Computed values

formula	symmetry	case	functional	remark	work function [eV]
AuRuTi2	P4/mmm	(110) slab, film thickness 6.4 Å	HSE12s+SOC	-	4.36
Fe5Mn2	P-1	(001) slab, film thickness 12.3 Å	HSE12s	-	3.72
D03 Ta3W	Fm-3m	(110) slab, film thickness 9.2 Å	MGGAC	-	4.96
InPd2Zr	-	slab cut parallel to the (110) plane, thickness ≈ 9 Å	r²SCAN	-	3.96
CoIrTi6	I4/mmm	(100) slab, film thickness 4.3 Å	GGA-PBEsol	-	4.10
Hf2PtSe3Te3	-	Br_Se defect (site 2 of 3) in a sheet, on 1 of 9 sublattice sites	optB86b-vdW	doubtful	5.25
AlCu2Se2Te	Cmc21	(100) slab, film thickness 11.8 Å	GGA-PBEsol	-	5.41
InMgSr3	Cmcm	(001) slab, film thickness 8.7 Å	HSE	-	2.94
BaPtSi3	I4mm	(100) slab, film thickness 6.6 Å	GAM	-	3.48
Ge6Ta2W	C222	(001) slab, film thickness 13.4 Å	rev-vdW-DF2	-	4.38
ordered Sr0.375Ca0.625	R-3m	(11-20) slab, film thickness 6.0 Å	HSE	-	2.67
Al3V2	P4132	(001) slab, film thickness 8.3 Å	HSEsol	-	4.30
Ba5GaMg4	-	slab cut parallel to the (110) plane, around 9 Å thick, {110} surface in the parent cubic setting	r²SCAN	-	2.54
Ga2LaPdSi	Imm2	(100) slab, film thickness 8.4 Å	r²SCAN	-	3.98
Ir2Zr	I41/amd	(001) slab, film thickness 18.5 Å	GGA-PBEsol	-	4.66
fluorite-type Al2Pt	-	(311) slab, film thickness 10.7 Å	r²SCAN+SOC	-	4.41
PdSn2SrZn	-	slab cut parallel to the (100) plane, slab thickness of about 9 Å, indexed in the ordered cell, Pd atoms nearest the surface replaced with Pt	r²SCAN	-	3.89
CNSc4	C2/m	(010) slab, film thickness 4.9 Å	r²SCAN+D3(BJ)	-	3.11
Ag5Al	-	(10-10) film, about 9 Å thick ({11-20} on the underlying hexagonal axes)	LDA	-	4.71
Ru5PdGa6	Immm	(001) surface, 6.4 Å film	r²SCAN	-	4.78
Pd2SbY	P63/mmc	(11-20) slab, film thickness 11.3 Å	vdW-DF2	-	4.42
AgBiSn	I4mm	(100) slab, film thickness 6.7 Å	r²SCAN	-	4.10
TaW5	C2/m	(100) surface, 19.0 Å film	r²SCAN	-	4.17
GaIn2Sr4	-	slab cut parallel to the (10-11) plane, slab thickness of about 14 Å, indexed in the ordered cell, Sr atoms nearest the surface replaced with Ba	optB88-vdW	-	1.75
Co2NiCu2	R-3m	(10-11) surface, 4.3 Å film	r²SCAN	-	4.53
Nb8Co	I4/mmm	(100) surface, 19.2 Å film	r²SCAN	doubtful: the cells may be in different spin or electronic states, so their differences needn't come from the stated change	3.66
In3Sr4Zn	P4/mmm	(110) slab, film thickness 11.1 Å	LDA	-	2.11
InPd3	Pm-3m	(311) slab, film thickness 4.8 Å	HISS	-	4.60
ordered Hf0.75Zr0.25Fe	P4/mmm	(110) slab, film thickness 6.6 Å	r²SCAN	-	4.40
Co2SnZr2	P4/mbm	(100) slab, film thickness 10.6 Å	LDA	-	3.76
SbY2	-	slab cut parallel to the (001) plane, about 8 Å thick, with lutetium in place of the outermost yttrium	LDA	-	3.09
GaRhZn2	P63/mmc	(0001) slab, film thickness 15.8 Å	HSE	-	4.11